Calculated properties

wurtzite GaN with Zn on 16.7% of the cation sites and Ti on 16.7% of the cation sites, (0001) film at +2% biaxial strain, one quasi-random Ga32Zn8Ti8N48 cell / DFT-LDA (remark: the same calculation in r2SCAN+rVV10 missed its lab check) / ε∞,⊥: 6.75 / high-frequency dielectric constant parallel to the c axis: 7.02
a-InGaZnO (In:Ga:Zn = 2:2:1), O atom (of a hydroxyl; neighbours Zn at 2.00 Å (which has 4 O), In at 2.18 Å (6 O); H at 0.976 Å; 0.98 Å from the defect) at interstitial H (charge +1; as a hydroxyl; nearest metals Zn at 2.4 Å, Zn at 2.4 Å, In at 2.7 Å, In at 3.4 Å and Ga at 3.5 Å) / r2SCAN ΔSCF (remark: a learned potential made the glass; without the cell's charged background, about 0.2 eV higher per unit of positive charge) / ΔBE(O 1s) relative to the O mean in the defect-free film: 1.23 eV